r2SCAN+U predicts that monoclinic Pu2Ti2O7 (space group C2/m, monoclinic) has a 2p-projected electron count per O site in the occupied bands of 4.8 and an occupied O 2p band centre relative to the VBM of -4.24 eV.
r2SCAN meta-GGA predicts that tetragonal Ni5IrZn4 (space group P4/mmm, tetragonal) has a 3d-projected electron count per Ni site in the occupied bands of 9.0, a nickel 3d band centre (filled states only, Fermi level at zero) of -1.88 eV, a 5d-projected electron count per Ir site in the occupied bands of 8.0, an iridium 5d band centre (filled states only, Fermi level at zero) of -3.63 eV, a 3d-projected electron count per Zn site in the occupied bands of 10 and a zinc 3d band centre (filled states only, Fermi level at zero) of -7.47 eV.
r2SCAN meta-GGA predicts that tetragonal La2Pt4SnSb3 (space group P-4m2, tetragonal) has a 5s-projected electron count per Sn site in the occupied bands of 1.5, a tin 5s band centre (filled states only, Fermi level at zero) of -7.77 eV, a 5p-projected electron count per Sn site in the occupied bands of 2.7, a tin 5p band centre (filled states only, Fermi level at zero) of -3.72 eV, a 5s-projected electron count per Sb site in the occupied bands of 1.6 and an antimony 5s band centre (filled states only, Fermi level at zero) of -10.34 eV.
r2SCAN meta-GGA predicts that orthorhombic La5CoAg2 (space group Pbam, orthorhombic) has a 5d-projected electron count per La site in the occupied bands of 2.3, a lanthanum 5d band centre (filled states only, Fermi level at zero) of -1.36 eV, a 4f-projected electron count per La site in the occupied bands of 0.1, a lanthanum 4f band centre (filled states only, Fermi level at zero) of -1.25 eV, a 3d-projected electron count per Co site in the occupied bands of 7.9 and a cobalt 3d band centre (filled states only, Fermi level at zero) of -1.81 eV.
r2SCAN+rVV10 predicts that tetragonal CsCaHCl2 (space group P4/mmm, tetragonal) has a 5p-projected electron count per Cs site in the occupied bands of 6.0, an occupied Cs 5p band centre relative to the VBM of -7.77 eV, a 1s-projected electron count per H site in the occupied bands of 1.7, an occupied H 1s band centre relative to the VBM of -0.82 eV, a 3p-projected electron count per Cl site in the occupied bands of 5.8 and an occupied Cl 3p band centre relative to the VBM of -3.06 eV.
r2SCAN meta-GGA gives orthorhombic MgAl2O4 (magnesium aluminum oxide) (space group Pnma, orthorhombic) a 3p-projected electron count per Al site in the occupied bands of 0.7, an occupied Al 3p band centre relative to the VBM of -3.78 eV, a 2p-projected electron count per O site in the occupied bands of 5.3 and an occupied O 2p band centre relative to the VBM of -2.56 eV.
r2SCAN+rVV10 predicts that Sn2AsSe4 (space group Cc) has a 4p-projected electron count per Se site in the occupied bands of 4.4 and a selenium 4p band centre (filled states only, Fermi level at zero) of -3.07 eV.
r2SCAN+rVV10 predicts that monoclinic Tl2PmTbSe4 (space group P2/m, monoclinic) has a 6s-projected electron count per Tl site in the occupied bands of 1.9, an occupied Tl 6s band centre relative to the VBM of -4.92 eV, a 6p-projected electron count per Tl site in the occupied bands of 0.9, a 5d-projected electron count per Pm site in the occupied bands of 1.8, a 5d-projected electron count per Tb site in the occupied bands of 1.8 and a 4p-projected electron count per Se site in the occupied bands of 4.6.